Crystal & Symmetry & Theory & Remark & Result \\
\hline
trigonal Al$_{5}$GaN$_{6}$ & P31m & DFT-PBEsol & - & C13 103.3 GPa; C33 365.9 GPa; C44 105.9 GPa; ν$_{VRH}$ 0.255; hardness (Vickers, empirical estimate) 17.63 GPa; polycrystalline longitudinal sound velocity 9.707 km s⁻¹ \\
trigonal GaAlB$_{4}$N$_{6}$ & P3m1 & DFT-PBE & - & C13 92.26 GPa; C33 771.9 GPa; C44 150.8 GPa; ν$_{VRH}$ 0.217; hardness (Vickers, empirical estimate) 28.57 GPa \\
trigonal MgZn$_{2}$S$_{2}$Se & P3m1 & DFT-PBEsol & - & C13 41.70 GPa; C33 117.4 GPa; C44 18.59 GPa \\
rhombohedral BiSbSe$_{2}$Te & R3m & rVV10 & - & C13 25.88 GPa; C33 46.70 GPa; C44 27.07 GPa; ν$_{VRH}$ 0.263 \\
rhombohedral InGaSe$_{2}$ & R3m & PBE+D3(BJ) & - & C13 12.57 GPa; C33 35.73 GPa; C44 10.49 GPa \\
rhombohedral BiSbSTe$_{2}$ & R3m & PBE+D3(BJ) & - & C13 27.35 GPa; C33 48.98 GPa; C44 34.38 GPa; ν$_{VRH}$ 0.251 \\
Ca2PbF6 & P-3m1 & DFT-PBE & - & C13 56.51 GPa; C33 109.4 GPa; C44 38.15 GPa \\
rhombohedral MoSeTe & R3m & PBE+D3(BJ) & - & C13 21.42 GPa; C33 62.18 GPa; C44 24.82 GPa; ν$_{VRH}$ 0.215 \\
hexagonal HfNbC$_{2}$ & P-6m2 & DFT-PBE & - & C13 179.9 GPa; C33 427.0 GPa; C44 145.3 GPa; ν$_{VRH}$ 0.262; polycrystalline longitudinal sound velocity 6.674 km s⁻¹; transverse acoustic velocity v$_{T}$ in polycrystalline form 3.788 km s⁻¹ \\
rhombohedral Mg$_{2}$HgZn$_{2}$Te$_{5}$ & R3m & DFT-PBE & - & C13 23.38 GPa; C33 66.41 GPa; C44 12.51 GPa \\
rhombohedral ScIn$_{2}$Al$_{2}$N$_{5}$ & R3m & DFT-PBEsol & - & C13 92.42 GPa; C33 319.4 GPa; C44 37.81 GPa; ν$_{VRH}$ 0.337 \\
Ga4TeSe3 & P3m1 & PBE+D3(BJ) & - & C13 10.43 GPa; C33 38.16 GPa; C44 9.53 GPa \\
trigonal HfSiC$_{2}$ & P3m1 & DFT (LDA) & - & C13 140.4 GPa; C33 246.3 GPa; C44 45.94 GPa; ν$_{VRH}$ 0.341; polycrystalline longitudinal sound velocity 5.938 km s⁻¹; transverse acoustic velocity v$_{T}$ in polycrystalline form 2.916 km s⁻¹ \\
tetragonal HfZrN$_{2}$ & P4/mmm & DFT-PBEsol & - & C13 114.9 GPa; C33 618.5 GPa; C44 122.4 GPa; ν$_{VRH}$ 0.253; polycrystalline longitudinal sound velocity 6.846 km s⁻¹; transverse acoustic velocity v$_{T}$ in polycrystalline form 3.936 km s⁻¹ \\
tetragonal WGeSi & I4mm & DFT-PBE & - & C13 93.78 GPa; C33 418.1 GPa; C44 164.7 GPa \\
hexagonal Cr$_{2}$CO & P-6m2 & DFT-PBE & doubtful & C13 167.9 GPa; C33 678.4 GPa; C44 106.6 GPa; ν$_{VRH}$ 0.282; polycrystalline longitudinal sound velocity 8.699 km s⁻¹; transverse acoustic velocity v$_{T}$ in polycrystalline form 4.793 km s⁻¹ \\
CoPt3Ni2 & P4/mmm & DFT-PBEsol & - & C13 194.6 GPa; C33 327.3 GPa; C44 137.6 GPa; maximum local spin moment 1.878 Bohr magnetons; ν$_{VRH}$ 0.306; polycrystalline longitudinal sound velocity 4.944 km s⁻¹ \\
hexagonal Ni$_{2}$AsBi & P-6m2 & DFT-PBEsol & - & C13 106.5 GPa; C33 148.4 GPa; C44 40.63 GPa; ν$_{VRH}$ 0.374; polycrystalline longitudinal sound velocity 4.083 km s⁻¹; transverse acoustic velocity v$_{T}$ in polycrystalline form 1.830 km s⁻¹ \\
trigonal CdZn$_{3}$S$_{2}$Se$_{2}$ & P3m1 & DFT-PBE & - & C13 35.39 GPa; C33 111.8 GPa; C44 20.74 GPa \\
tetragonal TaNbRu$_{2}$ & P4/mmm & DFT-PBE & - & C13 177.9 GPa; C33 324.4 GPa; C44 72.85 GPa \\
Mg2CdZnO4 & P3m1 & DFT-PBE & - & C13 80.03 GPa; C33 182.0 GPa; C44 31.10 GPa \\
Ga2TeSe & P3m1 & PBE+D3(BJ) & - & C13 12.31 GPa; C33 35.01 GPa; C44 11.86 GPa \\
trigonal Sr$_{2}$CaF$_{6}$ & P-3m1 & DFT (LDA) & - & C13 66.63 GPa; C33 141.4 GPa; C44 43.56 GPa \\
rhombohedral InAl$_{4}$P$_{3}$As$_{2}$ & R3m & DFT-PBE & - & C13 36.30 GPa; C33 142.5 GPa; C44 35.61 GPa; ν$_{VRH}$ 0.261; hardness (Vickers, empirical estimate) 6.103 GPa; polycrystalline longitudinal sound velocity 6.096 km s⁻¹ \\
tetragonal YSc$_{2}$In$_{2}$N$_{5}$ & I4mm & DFT-PBEsol & - & C13 123.1 GPa; C33 294.7 GPa; C44 122.3 GPa; ν$_{VRH}$ 0.241 \\
trigonal PtZnSn$_{2}$ & P-3m1 & DFT-PBE & - & C13 44.47 GPa; C33 151.1 GPa; C44 28.39 GPa; ν$_{VRH}$ 0.366; polycrystalline longitudinal sound velocity 3.243 km s⁻¹; transverse acoustic velocity v$_{T}$ in polycrystalline form 1.492 km s⁻¹ \\
Y2ScInN4 & P4mm & DFT-PBEsol & - & C13 112.9 GPa; C33 297.3 GPa; C44 99.08 GPa; ν$_{VRH}$ 0.245; polycrystalline longitudinal sound velocity 7.148 km s⁻¹; transverse acoustic velocity v$_{T}$ in polycrystalline form 4.152 km s⁻¹ \\
tetragonal Li$_{3}$PSe$_{4}$ & I-42m & DFT-PBE & - & C13 24.39 GPa; C33 31.42 GPa; C44 15.41 GPa; ν$_{VRH}$ 0.338; polycrystalline longitudinal sound velocity 3.565 km s⁻¹; transverse acoustic velocity v$_{T}$ in polycrystalline form 1.762 km s⁻¹ \\
Li5Cl3Br2 & R-3m & DFT (LDA) & - & C13 20.62 GPa; C33 70.98 GPa; C44 24.61 GPa; ν$_{VRH}$ 0.230; polycrystalline longitudinal sound velocity 4.866 km s⁻¹; transverse acoustic velocity v$_{T}$ in polycrystalline form 2.882 km s⁻¹ \\
trigonal In$_{3}$GaSe$_{2}$S$_{2}$ & P3m1 & PBE+D3(BJ) & - & C13 11.74 GPa; C33 36.23 GPa; C44 8.98 GPa \\